Computed values

Q: What does r2SCAN give for the Ag2TeS3(010) surface (space group Cc) (slab thickness = 5.7 Å)?
A: The ionization potential (IP) is 5.5 eV.

Task: estimate the BEEF-vdW result for V_Pt (q = 0) (site 2 of 5) in MoCrPt14 (space group P4/mmm) (32-atom supercell, referenced to the pure elements) (remark: doubtful: it includes the strain energy of another functional's geometry).
Answer: ΔEf 0.7 eV